Simulation summary

Calculations on BeHg2Te3 (space group P3m1, No. 156) with AK13 (remark: doubtful) yield a mean electronic relative permittivity of 10.26 and a long-wavelength refractive index (mean over directions) of 3.204.
Calculations on Ta3VN2 (space group P3m1, No. 156) with DFT-PBEsol yield a density of 13.73 g/cm³, a mean distance to the nearest neighbour of 2.105 Å, a lattice constant a of 3.037 Å, a lattice constant c of 9.410 Å and a mean distance from the V site to its 3 nearest neighbours of 2.025 Å.
Calculations on ScInS2 (space group R-3m, No. 166) with PET-OMAD-S (machine-learned potential) (remark: without LO-TO splitting) yield a highest zone-center phonon of 316 cm-1.
Calculations on YAl2ScO6 (space group P1) with DFT-PBEsol yield a volume of 11.1 Å³/atom.
Calculations on TiV2RuN4 (space group P-3m1) with DFT-PBEsol yield a volume of 8.9 Å³/atom.
With PET-OMat-S (machine-learned potential), we obtain for Zr2VAl3 (space group R-3m, No. 166) (-1.2% uniaxial strain along [0001]) a volume of 17.7 Å³/atom.
Calculations on Mg3Hg3S4Se2 (space group P3m1, No. 156) with DFT (r2SCAN) yield a volume of 25.5 Å³/atom.
Calculations on MgCaTe2 (space group P4/mmm) with mTASK yield a calculated smallest direct gap of 3.020 eV.
With MEAM (force field), we obtain for A15 V3Pt (space group Pm-3n) (+1.5% uniaxial strain along [110], other dimensions held) an energy relative to the unstrained cell of 2.760 meV/atom and a uniaxial stress, positive in tension of 4.140 GPa.
With DFT-PBEsol, we obtain for cubic Si3N4 (+3% uniaxial strain along [111]) an energy relative to the unstrained cell of 16.26 meV/atom and a uniaxial stress, positive in tension of 20.84 GPa.
With DFT (r2SCAN), we obtain for Ga2AlNP2 (space group I-4m2, No. 119) (+3% uniaxial strain along [001]) a lattice constant a of 3.615 Å, a lattice constant c of 15.82 Å, a density of 3.894 g/cm³, a mean distance to the nearest neighbour of 2.202 Å, a shortest distance from P to its first shell of neighbours of 2.322 Å and a longest distance from P to its first shell of neighbours of 2.326 Å.
Calculations on GaAlSSe2 (space group Cc) with PET-MAD-S 1.6 (machine-learned potential) yield a volume of 24.3 Å³/atom.
Calculations on Ag2CdGeTe4 (space group I-42m) with DFT (LDA) (remark: without LO-TO splitting) yield a highest zone-center phonon of 226 cm-1.
With DFT-PBEsol, we obtain for RbKZnSn (space group P2_1/m, No. 11) (+3.6% biaxial strain in the (001) plane) a volume of 37.2 Å³/atom.
With DFT-PBEsol, we obtain for PbGe7 (space group Pmm2, No. 25) (remark: metallic, and in good metals electrons carry most of the heat; the lattice part leaves out scattering by electrons, so may be too high) a lowest optical phonon at the zone centre (negative if imaginary) of 38.51 cm⁻¹, a mean lattice thermal conductivity at 300 K of 10.98 W/(m K) and a mean lattice thermal conductivity at 300 K with a single isotope of each element of 11.46 W/(m K).
With DFT-PBEsol, we obtain for In2Al3P5 (space group I-4m2) a volume of 22.3 Å³/atom.
Calculations on Zr3Zn (space group Pm-3n, No. 223) with PET-OMAD-S (machine-learned potential) yield a longitudinal speed of sound in a polycrystal of 4.708 km/s, a transverse speed of sound in a polycrystal of 2.473 km/s and an elastic Debye temperature of 303.9 K.
Calculations on TiAgAl6 (space group P4/mmm, No. 123) with HISS yield a calculated band gap of 0.00 eV.
With DFT (r2SCAN), we obtain for FeB2 (space group Pnma) (at 10 GPa) a longest distance from B to its first shell of neighbours of 2.189 Å and a change in volume of -2.846 %.
With DFT-PBEsol, we obtain for VNb2CN2 (space group I4/mmm, No. 139) (on the lattice of TiNb2CN2) a density of states within about 0.2 eV of the Fermi level of 0.577 states/eV per atom.
With PET-OMat-S (machine-learned potential), we obtain for MgCd3ZnTe5 (space group R3m, No. 160) a bulk modulus of 35 GPa.
Calculations on Co2AlSi (space group Fm-3m) (-0.8% biaxial strain in the (110) plane) with HISS (remark: without LO-TO splitting) yield a highest zone-center phonon of 394 cm-1.
Calculations on W2Mo2SSe7 (space group P3m1, No. 156) with TASK yield a calculated band gap of 0.62 eV.
Calculations on Li3LaP2 (space group P-3m1, No. 164) with hybrid DFT (HSE06) yield a density of 3.481 g/cm³, a mean distance to the nearest neighbour of 2.627 Å, a lattice constant a of 4.218 Å, a lattice constant c of 6.864 Å and a mean distance from the P site to its 10 nearest neighbours of 2.805 Å.